Zr6NO [R-3, rhombohedral] | DFT (r2SCAN) | lattice parameter along the a axis: 5.657 angstrom | unit cell dimension c: 15.70 angstrom